Computed values

1. O grain-boundary diffusion in the Σ = 11 (113)[1-10] symmetric tilt GB of FCC Ag: PBEsol (remark: the same calculation in r2SCAN missed its lab check) energy difference between substitutional O and the most stable state of O there 0.80 eV, relative stability of the O interstitial (energy above the lowest-energy O state there) 0.00 eV
2. Ru(CO) adsorbed on Al/Ru-terminated RuAl(110): RPBE//rev-vdW-DF2 (remark: the same calculation in rev-vdW-DF2 missed its lab check; some starts fell apart, so it may be short-lived) reaction energy to form it from solid ruthenium and gaseous CH4, H2O and H2 2.82 eV
3. orthorhombic (Pca2_1) ZrO2(111) ferroelectric capacitor with Ru(0001) electrodes at zero bias, 6 cation planes thick, hcp Ru strained to fit the film, abrupt single-domain model, polarization counted from cubic fluorite, with 1/2 O removed and 1/2 N added for each outermost cation at its top interface: PBEsol with a finer k-mesh on r2SCAN+rVV10 geometries (remark: not checked against measurements) E_up − E_down per unit area -0.25 J m⁻²
4. reaction Ir(C2H4)2(Cp)* + H* → Ir(C2H4)2* + CpH* on Ir(211) precovered with 5.5 H per nm², cell cross-section 1.82 nm^2: r2SCAN+rVV10//rev-vdW-DF2 (remark: the same calculation in rev-vdW-DF2 missed its lab check on clean surfaces' barriers; the clean surface was searched harder than the layer; an earlier saddle may be higher; the clean surface's cell may differ in width; the clean surface's value is doubtful) coverage-induced shift of the transition-state energy from its clean-surface value, both relative to the gas phase 0.90 eV
5. TaF5/Al3Ta(110) (Al termination, CH3CH(CH2)CH3 precoverage 3.6 nm⁻²), cell cross-section 1.4 nm^2: optB88-vdW//rev-vdW-DF2 (remark: the same calculation in rev-vdW-DF2 missed its lab check on clean surfaces; the layer rearranges into a higher form than its reference, and a lower one may exist; an adsorbed state may be short-lived) adsorption energy E_ads (negative = bound) -1.38 eV, shift in adsorption energy vs. the clean surface (positive if weaker) 0.96 eV
6. CH3CH2I* dissociation to CH3CHI* and H* on the PhEt-covered Ru(0001) surface (1.3 PhEt/nm²), 1.59 nm² cell, PhEt: ethylbenzene: r2SCAN+rVV10//rev-vdW-DF2 (remark: not checked against measurements; an adsorbed state may be short-lived) reaction energy E_rxn, non-interacting separate adsorbates 1.38 eV
7. hexagonal MoC (P-6m2, No. 187), silver diffusing by the vacancy mechanism, C-site substitutional–vacancy pair, vacancy also on the C site: optB86b-vdW on r2SCAN geometries (remark: not checked against measurements; the host rearranges differently round the pair and the lone vacancy) solute–vacancy binding energy (positive = attractive) 0.70 eV
8. amorphous InGaZnO4 of low density (4.75 g/cm³), hydroxyl's O at interstitial H (charge +1): r2SCAN with half a core hole (remark: such values missed their lab check; a learned potential made the glass; some sites aren't minima in HSE06; some sites include a lasting rearrangement of the glass) E_onset(defect) − E_onset(defect-free) for the O K edge of the same atom, averaged over the 3 sites bound to 2 In and 1 Ga 1.92 eV, per-atom defect-induced shift of the O K-edge onset, averaged over the 3 O sites coordinated by 3 In 2.30 eV, E_onset(defect) − E_onset(defect-free) for the O K edge of the same atom, averaged over the 3 sites bound to 1 In and 1 Ga 2.22 eV, O K-edge XAS onset shift versus the same atom in the defect-free cell, averaged over 4 sites with 1 In, 1 Ga and 1 Zn neighbours 2.33 eV, E_onset(defect) − E_onset(defect-free) for the O K edge of the same atom, averaged over the 7 sites bound to 1 In and 2 Zn 2.19 eV
9. H-decorated V_O near the interface of HfO2/SiO2/Si(001), model 2, depth 0.8 Å into a-SiO2 above interface 1, the upper Si(001) face: HISS (remark: one site in one model; not checked against measurements) H detachment energy to a free atom (electron chemical potential at the Si valence band top, positive if bound) 1.89 eV, E_b vs. free H atom (E_F at Si midgap, positive if bound) 1.19 eV
10. amorphous In-Ga-Zn oxide (In:Ga:Zn = 2:1:1), In atom (with a share of the trapped electrons; neighbours O at 2.13, 2.16, 2.24 and 2.28 Å; nearest metal Zn at 2.85 Å; 1.81 Å from the defect) at an O vacancy (charge 0; the missing O was bonded to 3 In and 1 Zn; nearest metals In at 1.8 Å, Zn at 2.1 Å, In at 2.3 Å, In at 2.3 Å and Ga at 3.3 Å): r²SCAN (remark: such values missed their lab check, which had only other elements; a learned potential made the glass) quadrupole coupling constant C_Q of ¹¹⁵In -339 MHz, quadrupole asymmetry parameter η 0.44
11. bixbyite In2O3, vacancy–molybdenum complex (VIn–MoIn), charge +1, spin 1/2, on the In site with 6 O at a mean 2.18 Å and the In site with 6 O at a mean 2.19 Å, about C1 symmetry, nucleus: Mo with 6 O at 1.75 to 2.20 Å, part of the defect, 5.45 Å from the atom with the most spin: HSE06 (remark: this charge is never the stable one) Voronoi atomic spin population ρ 0.000 electrons
12. transition state for aqueous cleavage of the In-N bond in the In(OH)2(H2O)-NHIn(OH)2(H2O) cluster model of InN by OH⁻, 3 further explicit waters, etchant at 1 mol/L, hydrolysis; at this point: In-N breaks and H transfer: ωB97M-V/SMD//B3LYP-D4 In(central)–N(leaving) Wiberg index 0.12, partial charge on the central In from IAO population analysis 1.54 e, leaving-nitrogen IAO charge -1.03 e
13. Ta at the Σ3 (111)[1-10] symmetric tilt grain boundary in bcc W, substituted for W, areal solute concentration 1.44 atoms/nm²: PBEsol + spin-orbit coupling + Landauer transport (remark: the same calculation in r2SCAN missed its lab check on pure metals' clean boundaries; may not be converged) solute-induced increase in specific grain boundary resistance 0.010 fΩ m², resistance-area product 1.45 fΩ m², average probability of electron reflection 53.5 %, Landauer conductance per unit cross-sectional area 0.3679 ×10¹⁵ S/m²
14. amorphous gallium zinc oxide with an atomic Ga:Zn ratio of 2:1, Zn atom (bonded to 4 O; 3.25 Å from the defect) at an O vacancy holding one H (charge +1; as H on metal; the missing O was bonded to 2 Ga and 2 Zn; nearest metals Ga at 2.2 Å, Zn at 2.4 Å, Ga at 2.4 Å, Zn at 2.6 Å and Ga at 3.5 Å): LAK on r2SCAN geometries (remark: such values missed their lab check; a learned potential made the glass) ⁶⁷Zn quadrupole coupling C_Q (eQV_zz/h) -24.5 MHz
15. gaseous LaCl(NHtBu), name: (tert-butylamido)chlorolanthanum: ωB97M-V//ωB97X-D3(BJ) (remark: not checked against measurements) adiabatic ionisation potential (AIP) 4.99 eV
16. substitutional As on the Ti site 4.2 Å below the Si-terminated C49-TiSi2(021) surface, axis setting a < c < b: BEEF-vdW on rescaled rev-vdW-DF2 geometries (remark: the same calculation in rev-vdW-DF2 missed its lab check on pure metals; the real surface would probably be partly covered by its own adatoms; reference state: metastable, as a structure with a displaced host atom lies lower) seg. energy (ref. like site at depth 4.5 Å, negative favors this site) 0.17 eV
17. gas-phase protolysis Hf(N(CH3)2)3Cp + HCOOH → Hf(N(CH3)2)3(HCOO) + CpH: r2SCAN-D4//ωB97X-D3(BJ) (remark: the same calculation in ωB97M-V missed its lab check on activation energies; part of the path wasn't followed, so the barrier may be higher) H(TS) − H(separated reactants) at 298 K on the singlet (S = 0) surface 20.4 kJ mol⁻¹
18. monoclinic ZrO2 (P21/c), Os on Zr's site, charge -3, spin 1/2, about C1 symmetry, nucleus: Zr with 7 O at 2.10 to 2.25 Å, 2.9 Å from the atom with the most spin: PBEsol on HSE06 geometries (remark: this charge is never the stable one) Voronoi atomic spin population ρ -0.021 electrons
19. clean AlN(10-10) slab, band of the antisymmetric deformation of CH3 bonded to N (mixed with the umbrella of CH3 bonded to N; 17 modes per cell) at the reacting site after the step Hf(NMe2)4 → Hf(NMe2)3* + NMe2*, supercell cross-section 0.9 nm²: PBEsol (remark: the product may have lower forms) intensity-weighted average harmonic wavenumber 1411 cm-1
20. Si, nitrogen–germanium complex (N_i–Ge_Si), overall spin moment 0 μB when the defect charge is +1, 1 μB when it is 0: HSE06 (remark: such values missed their lab check) emission FWHM at 0 K for hole capture in charge state 0 0.13 eV
21. monoclinic HfO2 (P21/c), Lu on Hf's site next to W on Hf's site, charge -1, spin 1, about C1 symmetry, nucleus: O with 1 W at 1.99 Å, 1 Hf at 2.03 Å and 1 Lu at 2.27 Å, 1.99 Å from the atom with the most spin: r2SCAN on HSE06 geometries ¹⁷O C_Q -2.52 MHz, Voronoi atomic spin population ρ 0.066 electrons
22. bare β-Ga2O3(010), ordered monolayer of the thiol C8H18S (R-SH → RS* + H*, R = octyl, H* on a surface anion), areal density 2.91 nm⁻², 2-molecule supercell: r2SCAN+rVV10 on rev-vdW-DF2 geometries (remark: not checked against measurements; the uncoated surface has a lower, rebuilt form) ΔE_rxn per molecule (vs uncoated surface + gas, negative if favourable) -3.06 eV
23. bilayer of GaSe-type GaInTe2 (Te-In-Ga-Te from the bottom) on GaSe-type GaInTe2 (Te-Ga-In-Te from the bottom) midway between AbbA BccB and AbbA CaaC stacking, stacking listed bottom to top, anions in uppercase: LDA (remark: not checked against measurements) relative energy with respect to AbbA BccB stacking 23.83 meV per unit cell, interlayer spacing d (between the facing atomic planes) 3.329 angstrom
24. reaction Zr(N(CH3)2)2* → Zr(N(CH3)2)* + N(CH3)2* on Al-terminated D023-ZrAl3(110): harmonic transition-state theory on r2SCAN+rVV10//rev-vdW-DF2 (remark: the same calculation in rev-vdW-DF2 missed its lab check on barriers; a much lower path may exist; no saddle was found on the path) log10 of the forward rate constant in s⁻¹ at 200 °C 1.2, log10 of the forward rate constant in s⁻¹ at 300 °C 3.3, log10 of the forward rate constant in s⁻¹ at 400 °C 4.8, 300 °C reverse rate constant per site at unit coverages, log10(k/s⁻¹) 3.2